K2Na2SiCN4 [Cm] / r²SCAN / avg. distance from K to its 5 NNs: 2.780 Å / avg. distance from Na to its 5 NNs: 2.779 Å